At the r2SCAN+rVV10 level, Sn5PTe4 in Imm2 shows a Sn 5s PDOS at E_F (states/eV/Sn atom) of 0.17, a Sn 5p PDOS at E_F (states/eV/Sn atom) of 0.17, a P 3p PDOS at E_F (states/eV/P atom) of 0.45, a Te 5s PDOS at E_F (states/eV/Te atom) of 0.019 and a Te 5p PDOS at E_F (states/eV/Te atom) of 0.33.

At the r2SCAN level, Cu3SbF12 in Im-3m shows an E_form of -1.96 eV per atom.

At the r2SCAN+rVV10 level, ordered K0.5Li0.5Se in I-42d shows a Se 4p PDOS at E_F (states/eV/Se atom) of 0.25.

At the r2SCAN level, Sc5Al2Sn in I4/mcm shows a reflectivity (450 nm) of 44 %, a reflectivity (550 nm) of 45 %, a reflectivity (633 nm) of 50 % and a reflectivity (650 nm) of 52 %.